DFT results

Crystal & Method & Remark & BDE at 0 K [eV] \\
\hline
the gas-phase dissociation Se(OEt) → Se + OEt & PBE0-D3(BJ)//ωB97X-D3(BJ) & not checked against measurements; a structure keeps a stray imaginary mode & 2.32 \\
reaction GeH(OH)$_2$(g) → GeH(OH)(g) + OH(g) & B2GP-PLYP-D3(BJ)//ωB97X-D3(BJ) & not checked against measurements & 2.76 \\